DFT results

Compound  Case  Method  Remark  Change in the vacuum level difference across the slab relative to the undoped slab (positively polarised face minus negatively polarised face) [eV]
isolated slab with 6 metal-atom layers built from bulk ferroelectric Pca21 HfO2 in the (001) orientation  polar axis c, 1×2 cell, with 2 × (OH⁻ added on the positive face and H⁺ added on the negative face), doped with 2 Al for Hf and 1 O vacancy per 52 Å² cell, dopants in the middle layers  r2SCAN+rVV10  not checked against measurements; the doped film is only metastable; sensitive to the arrangement of H; its sign can depend on which middle layer the dopants took  -0.41
isolated slab with 6 metal-atom layers built from bulk ferroelectric Pca21 HfO2 in the (001) orientation  polar axis c, 1×2 cell, with 2 × (OH⁻ added on the positive face and H⁺ added on the negative face), doped with 2 Lu for Hf and 1 O vacancy per 52 Å² cell, dopants in the outermost cation layer at the polarization's negative face  PBEsol on r2SCAN+rVV10 geometries  not checked against measurements; sensitive to the arrangement of H  0.16
isolated slab with 6 metal-atom layers built from bulk ferroelectric Pca21 HfO2 in the (001) orientation  polar axis c, 1×2 cell, with 2 × (OH⁻ added on the positive face and H⁺ added on the negative face), doped with 1 La for Hf and 1 F for O per 52 Å² cell, dopants in the outermost cation layer at the polarization's positive face  LDA on r2SCAN+rVV10 geometries  not checked against measurements; sensitive to the arrangement of H  0.02
isolated slab with 6 metal-atom layers built from bulk ferroelectric Pca21 HfO2 in the (001) orientation  polar axis c, 1×2 cell, with 2 × (OH⁻ added on the positive face and H⁺ added on the negative face), doped with 1 Zr for Hf per 52 Å² cell, dopants in the middle layers  r2SCAN+rVV10  not checked against measurements; sensitive to the arrangement of H; its sign can depend on which middle layer the dopants took  0.01
isolated slab with 6 metal-atom layers built from bulk ferroelectric Pca21 HfO2 in the (001) orientation  polar axis c, 1×2 cell, with 2 × (OH⁻ added on the positive face and H⁺ added on the negative face), doped with 1 Mg for Hf and 1 O vacancy per 52 Å² cell, dopants in the outermost cation layer at the polarization's positive face  PBEsol on r2SCAN+rVV10 geometries  not checked against measurements; sensitive to the arrangement of H  -0.26
isolated slab with 6 metal-atom layers built from bulk ferroelectric Pca21 HfO2 in the (001) orientation  polar axis c, 1×2 cell, with 2 × (OH⁻ added on the positive face and H⁺ added on the negative face), doped with 1 Ca for Hf and 1 O vacancy per 52 Å² cell, dopants in the outermost cation layer at the polarization's positive face  LDA on r2SCAN+rVV10 geometries  not checked against measurements; sensitive to the arrangement of H  0.75
isolated slab with 6 metal-atom layers built from bulk ferroelectric Pca21 HfO2 in the (001) orientation  polar axis c, 1×2 cell, with 2 × (OH⁻ added on the positive face and H⁺ added on the negative face), doped with 1 Ti for Hf per 52 Å² cell, dopants in the middle layers  PBEsol on r2SCAN+rVV10 geometries  not checked against measurements; sensitive to the arrangement of H; its sign can depend on which middle layer the dopants took  0.00
a free-standing (001) film of 6 cation layers cut from polar orthorhombic (Pca21) Hf0.5Zr0.5O2  polar axis c, Hf and Zr in alternate planes, 1×2 cell, with 2 × (OH⁻ added on the positive face and H⁺ added on the negative face), doped with 1 Sr for Hf and 1 O vacancy per 53 Å² cell, dopants in the outermost cation layer at the polarization's negative face  r2SCAN on r2SCAN+rVV10 geometries  not checked against measurements; sensitive to the arrangement of H  -0.76
isolated slab with 6 metal-atom layers built from bulk ferroelectric Pca21 HfO2 in the (001) orientation  polar axis c, 1×2 cell, with 2 × (OH⁻ added on the positive face and H⁺ added on the negative face), doped with 1 Ta for Hf and 1 N for O per 52 Å² cell, dopants in the outermost cation layer at the polarization's negative face  r2SCAN on r2SCAN+rVV10 geometries  not checked against measurements; includes a lasting rearrangement of the host; sensitive to the arrangement of H  -1.51